DFT results

Calculations on LiBiO3 (R-3c) with MACE-MPA-0 (machine-learned potential) yield an average volume per atom of 12.5 Å^3/atom.